With LDA, we obtain for a (100) slab of PtZrSi2 in Pmn21 (film 6.1 angstroms in thickness) (remark: doubtful: it includes the strain energy of another functional's geometry) a surface energy per unit area of 1.52 J/m2.

With PBE, we obtain for Nb5SiC6 in P31m a formation energy per atom of -0.25 eV per atom.

Calculations on PtCo5 in P2/m with PET-OMat-S (machine-learned potential) yield a B0 of 169 GPa.

With PET-OMat-S (machine-learned potential), we obtain for NbTiN2 in Pmm2 a Voigt–Reuss–Hill shear modulus of 189.8 GPa, a Young's modulus (Voigt–Reuss–Hill average) of 462.9 GPa and a Voigt-Reuss-Hill Poisson ratio ν_VRH of 0.220.

Calculations on the (110) surface of AgI in Fm-3m (12.7 Å film) with PBE0@PBE yield a conduction band minimum below the vacuum level of 3.73 eV.

With PBE, we obtain for a (010) slab of W6C5 in C2/m (film 9.1 angstroms in thickness) a WF of 4.72 eV.

Calculations on a (11-20) slab of GaInP2 in P3m1 (film 4.0 angstroms in thickness) with PBE yield an ionisation energy of 5.66 eV.

Calculations on BaCa2NSb in P4/mmm with PBEsol yield an elastic stiffness constant C33 of 101.6 GPa, an elastic stiffness constant C44 of 30.35 GPa and a Voigt-Reuss-Hill Poisson ratio ν_VRH of 0.197.

With PBEsol, we obtain for a (100) slab of In5P3Bi2 in I-4m2 (film 4.4 angstroms in thickness) an ionisation energy of 4.36 eV.

Calculations on Cd10SeSTe8 in Pm with r2SCAN yield a density of 5.584 g cm⁻³, a mean nearest-neighbour (NN) spacing of 2.760 Å, a cell parameter a of 7.896 Å, a lattice constant b of 4.567 Å, a lattice constant c of 18.79 Å and a β angle of the conventional unit cell of 98.00 degrees.

Calculations on a (100) slab of Ga5P2As3 in Imm2 (film 7.9 angstroms in thickness) with PBEsol+D3 (remark: doubtful: the k-points may have missed a band edge, or a crossing of bands) yield a conduction band minimum below the vacuum level of 4.05 eV.

With PBE, we obtain for a (10-10) slab of NbTa2C3 in P-3m1 (film 10.8 angstroms in thickness) (remark: doubtful: it includes the strain energy of another functional's geometry) a surface energy per unit area of 3.46 J/m2.

With r2SCAN, we obtain for the (110) surface of zinc-blende SiGe in F-43m (11.8 Å film, hydrogen-capped) an ionisation energy of 4.59 eV.

Calculations on scandium at the titanium position in MAX-phase Ti2CGe (1 out of 16) with r2SCAN yield a density of states within about 0.4 eV of the Fermi energy of 0.399 states/eV per atom.

With PBEsol, we obtain for a (110) slab of GaSc4N5 in C2/m (film 11.9 angstroms in thickness) a mean nearest-neighbour (NN) spacing of 2.074 Å, a slab thickness d between the centres of the outermost atoms of 10.91 Å and a shortest interatomic distance of 1.887 Å.

With r2SCAN, we obtain for a (110) slab of Al2RuNbTi in I4mm (film 8.7 angstroms in thickness) a WF of 4.27 eV.

With r2SCAN, we obtain for a neutral fluorine vacancy defect (4-fold site) in orthorhombic perovskite MgNaF3 (40-atom supercell, elemental reference states) a ΔEf of 7.19 eV.

Calculations on NbTiO4 in Cmmm with PBE yield a density of states within about 0.2 eV of the Fermi energy of 0.559 states/eV per atom.

With PET-OMAD-S (machine-learned potential), we obtain for W2MoO9 in P-3m1 an atomic volume of 13.7 Å^3/atom.

With r2SCAN, we obtain for a (10-10) slab of wurtzite CdO (film 15.7 angstroms in thickness) a conduction band minimum below the vacuum level of 5.26 eV.

Experiment gives MgO (Fm-3m) an electron affinity of 1 eV. With HSE06@PBE, we obtain for a (10-10) slab of wurtzite MgO (film 11.5 angstroms in thickness) a conduction band minimum below the vacuum level of 2.37 eV.

Calculations on cadmium at the silver position (next to 9 Ag and 3 Sn) in SnAuAg2 in P3m1 (doped with 12.5% cadmium) with PBEsol (remark: doubtful) yield a density of states within about 0.4 eV of the Fermi energy of 0.352 states/eV per atom.

With HSE06, we obtain for a (001) slab of BiAsO4 in I41/a (film 8.7 angstroms in thickness) a conduction band minimum below the vacuum level of 4.15 eV.

With PBEsol, we obtain for a (010) slab of TaLiO3 in Cmcm (film 7.5 angstroms in thickness) a mean nearest-neighbour (NN) spacing of 1.857 Å, a slab thickness d between the centres of the outermost atoms of 6.028 Å and a shortest interatomic distance of 1.778 Å.

Calculations on Ga6P3Sb2As in C2 with r2SCAN yield an atomic volume of 23.3 Å^3/atom.

Calculations on GeSi2N4 in I41/amd with PBE yield a theoretical widest band gap in the vicinity of the Fermi level of 3.224 eV and a theoretical electronic gap between occupied and empty levels of 3.224 eV.

With PBE, we obtain for a neutral O vacancy (site 4 of 8) in MgZn3O4 in Cm (32-atom cell) a mean outward relaxation of the nearest neighbours around the defect of -0.090 Å and a maximum atomic displacement in the host lattice of 0.157 Å.

With PBEsol, we obtain for Mg3ZnS2O2 in Cmmm a density of 3.547 g cm⁻³, a mean nearest-neighbour (NN) spacing of 2.239 Å, a cell parameter a of 7.003 Å, a lattice constant b of 9.130 Å, a lattice constant c of 3.433 Å and a mean O–neighbor distance (6 nearest neighbors) of 2.403 Å.

In the lab, SiO2 (amorphous) shows an electron affinity of 0.9 eV (300 K, approximate). With HSE06@PBE, we obtain for a (001) slab of stishovite (SiO2) in P42/mnm (film 4.0 angstroms in thickness) a conduction band minimum below the vacuum level of 4.60 eV.

With PBEsol, we obtain for Ni3Co3Fe2 in P4mm a density of states within about 0.4 eV of the Fermi energy of 0.931 states/eV per atom, a spin polarization around the Fermi energy of -42.27 % and a maximum local spin moment of 2.668 μB.

Calculations on a neutral Y vacancy in BiYO2Te in I4mm (25-atom cell, from the pure elements) with PBE (remark: doubtful: it includes the strain energy of another functional's geometry) yield a ΔEf of 8.87 eV.

In the lab, bulk Ni2Si (Pnma) shows a band gap of 0 eV (metallic, no gap). Calculations on a (110) slab of Ni2Si in Fm-3m (film 5.6 angstroms in thickness) with PBEsol yield a theoretical electronic band gap of 0.00 eV.